| compound | space group | theory | remark | calculated band gap E_g [eV] |
|---|---|---|---|---|
| MgSrSi | Pnma, No. 62 | revM06 | doubtful | 1.44 |